We ran LAK on r²SCAN geometries on substitutionally Ga-doped Zn₂SnO₄ (P₄₁₂₂) (6.25% of Zn sites, 1.5×10²¹ cm⁻³) (charge-neutral periodic doping, site bonded to 6 oxygen atoms, cell fixed to the undoped r2SCAN lattice, dopant site symmetry 2, no spin-orbit interaction) (remark: the same calculation in HSE06 missed its lab check; another form is close in energy, and other methods may prefer it) and found that its Fermi level above the valence band edge is 3.592 eV, its rise of the absorption edge is 1.324 eV, its optical effective mass of the electrons is 0.467 m_e and its unscreened plasma energy is 2.13 eV. When MgZnO₂ (space group 26, Pmc2₁) with an Ga concentration of 6.6×10²⁰ cm⁻³ on Mg sites (3.12% of them) (long-range-ordered alloy, regularly spaced neutral dopants, constrained to the pristine r2SCAN cell, no SO coupling) is calculated with r2SCAN (remark: the same calculation in HSE06 missed its lab check), the Fermi level above the valence band edge is 3.317 eV, the rise of the absorption edge is 0.667 eV, the optical effective mass of the electrons is 0.441 m_e and the unscreened plasma energy is 1.44 eV. We ran LAK on r²SCAN geometries on AlP (F-43m) with a substitutional tin concentration of 1.5×10²¹ cm⁻³ (6.25% of the aluminum sublattice) (periodic dopants in the neutral charge state, lattice vectors of the r2SCAN-relaxed undoped host, spin-orbit effects omitted) (remark: the same calculation in HSE06 missed its lab check; the Fermi level is uncertain) and found that its Fermi level above the valence band edge is 2.782 eV. We ran HSE06 on r²SCAN geometries on bulk BP (F-43m) in which 1.56% of the phosphorus sites are occupied by sulfur (impurity density 6.7×10²⁰ cm⁻³) (periodic dopants in the neutral charge state, lattice vectors of the r2SCAN-relaxed undoped host, spin-orbit effects omitted) (remark: this method missed its lab check) and found that its Fermi level above the valence band edge is 2.123 eV, its optical effective mass of the electrons is 0.378 m_e and its unscreened plasma energy is 1.56 eV. When InGaZnO₄ (R3m) with [Sb_Zn] = 4.9×10²⁰ cm⁻³ (4% of all Zn sites) (crystalline, Ga and Zn in distinct layers, ordered neutral dopants, lattice constants fixed at pristine r2SCAN values, dopant site symmetry m, SOC neglected) is calculated with LAK on r²SCAN geometries (remark: the same calculation in HSE06 missed its lab check), the Fermi level above the valence band edge is 2.844 eV, the rise of the absorption edge is 0.868 eV, the optical effective mass of the electrons is 0.402 m_e and the unscreened plasma energy is 1.30 eV. When bulk AlAs (F-43m) in which 1.56% of the arsenic sites are occupied by sulfur (impurity density 3.4×10²⁰ cm⁻³) (periodic dopants in the neutral charge state, lattice vectors of the r2SCAN-relaxed undoped host, spin-orbit effects omitted) is calculated with LAK on r²SCAN geometries (remark: the same calculation in HSE06 missed its lab check), the Fermi level above the valence band edge is 2.353 eV, the optical effective mass of the electrons is 0.406 m_e and the unscreened plasma energy is 1.08 eV.